Computed values

compound	space group	case	functional	remark	result
cubic C1 Zr1	Fm3̄m	in tension along [110], other stresses relaxed	r²SCAN	past the first instability in r2SCAN	true stress at 30% elongation 54.2 GPa; true stress at 32.5% elongation 54.0 GPa; true stress at 35% elongation 53.2 GPa; true stress at 37.5% elongation 51.8 GPa
cubic N1 V1	Fm3̄m	in tension along [110], other stresses relaxed	RPBE	in r2SCAN the structure is unstable, or nearly so, even before it's strained	true stress at 1% elongation 3.57 GPa; true stress at 2.5% elongation 8.36 GPa; true stress at 5% elongation 14.6 GPa; true stress at 7.5% elongation 17.8 GPa; true stress at 10% elongation 20.5 GPa; true stress at 12.5% elongation 24.7 GPa
TaSi2	P6222	C40 structure, in tension along [10-10], other stresses relaxed	PBEsol	-	true stress at 15% elongation 26.0 GPa; true stress at 16.3% elongation 26.0 GPa; true stress at 17.5% elongation 26.0 GPa; true stress at 18.8% elongation 25.4 GPa; true stress at 20% elongation 24.6 GPa
NbN	Fm-3m	in tension along [211], other stresses relaxed	r²SCAN	in r2SCAN the structure is unstable, or nearly so, even before it's strained	true stress at 27.5% elongation 36.0 GPa
orthorhombic Ir1 Si1	Pnma	MnP-type structure, axes b < a < c, in tension along [100], other stresses relaxed	r²SCAN	-	true stress at 6.2% elongation 17.7 GPa; true stress at 7.5% elongation 14.6 GPa
cubic Ga1 Sb1	F4̄3m	in uniaxial strain normal to (100), lateral lattice held	PBEsol	-	true stress at 18% elongation 10.5 GPa; true stress at 21% elongation 11.3 GPa; true stress at 24% elongation 11.9 GPa; true stress at 27% elongation 12.4 GPa; true stress at 30% elongation 12.6 GPa; true stress at 33% elongation 12.8 GPa
ZrO2	P21/c	baddeleyite structure, axes a < b < c, β = 99°, in tension along [100], other stresses relaxed	PBEsol	-	true stress at 1% elongation 2.06 GPa; true stress at 2.5% elongation 5.38 GPa; true stress at 5% elongation 11.0 GPa; true stress at 7.5% elongation 16.5 GPa; true stress at 10% elongation 21.4 GPa; true stress at 12.5% elongation 25.5 GPa
hexagonal Si3 Ti5	P6₃/mcm	Mn5Si3-type structure, in tension along [10-10], other stresses relaxed	PBEsol	-	true stress at 1% elongation 2.41 GPa; true stress at 2.5% elongation 5.87 GPa; true stress at 5% elongation 11.1 GPa; true stress at 7.5% elongation 15.9 GPa; true stress at 10% elongation 19.8 GPa; true stress at 12.5% elongation 23.0 GPa